Calculated properties

| compound | space group | system | method | remark | result |
|---|---|---|---|---|---|
| a shorted capacitor of wurtzite Zn0.67Mg0.33O (0001) between Ti-ended TiN(111) electrodes | - | 8 cation planes thick, ordered alloy with zigzag chains of the rarer cation, rock-salt TiN strained to fit the film, single domain | spin-polarized r2SCAN+rVV10 on geometries relaxed without spin | the same calculation in r2SCAN+rVV10 missed its lab check; the electrode is strained by up to 6.1%; an interface reacted; carriers spilled into the film in r2SCAN+rVV10, so barriers and fields reflect a pinned band edge, not the interface; includes any change in the interface's bonding | change in electron barrier height on polarisation reversal (pointing away from the electrode minus towards it) -1.61 eV |
| the aqueous cleavage of the Y-O bond of YCl2(H2O)-OY(OH)2(H2O) (a cluster model of Y2O3) by H2O2 (keeping its O-O bond) | - | 3 further explicit waters, etchant at 1 mol/L, an alternative to the lowest path found, a path on which the metal first binds the new group | LC-ωPBE-D3(BJ)/SMD//B3LYP-D4 | this method missed its lab check; rough, as a constrained structure stands in for a saddle; the metal has fewer neighbors than in many solids, so may react far more easily than its film; the metal may hold too few waters; ωB97M-V's barriers on metals are below measured ones; forms with a further bridge, which can be much lower, were left out | overall free-energy barrier ΔG‡ (25 °C, largest climb from the reactants or any earlier minimum) 47.6 kJ mol⁻¹ |
| monoclinic (P21/c) ZrO2 with Gd on 6.25% of the cation sites and F on 3.12% of the anion sites | - | stress-free, one quasi-random Zr30Gd2O62F2 cell | r2SCAN+rVV10 | - | orientationally averaged static dielectric constant, clamped cell 19.5; ε_min^S (static, smallest principal value) 16.1; median principal value of the static relative permittivity tensor, constant strain 20.7; largest principal static dielectric constant at fixed strain 21.8 |
| hexagonal tantalum nitride (TaN) | P-6m2 | WC-type structure, under a constant hydrostatic tension of 2 GPa, in tension along [2-1-10], other stresses relaxed, stress and strain counted from the hydrostatic state | r2SCAN meta-GGA | - | lateral strain ε_lat normal to the plane containing the load axis and [0001] at 1% longitudinal tensile strain -0.3 %; lateral strain ε_lat normal to the plane containing the load axis and [0001] at 2.5% longitudinal tensile strain -0.7 %; lateral strain ε_lat normal to the plane containing the load axis and [0001] at 5% longitudinal tensile strain -1.3 %; lateral strain ε_lat normal to the plane containing the load axis and [0001] at 7.5% longitudinal tensile strain -1.9 %; lateral strain ε_lat normal to the plane containing the load axis and [0001] at 10% longitudinal tensile strain -2.6 %; lateral strain ε_lat normal to the plane containing the load axis and [0001] at 12.5% longitudinal tensile strain -3.1 % |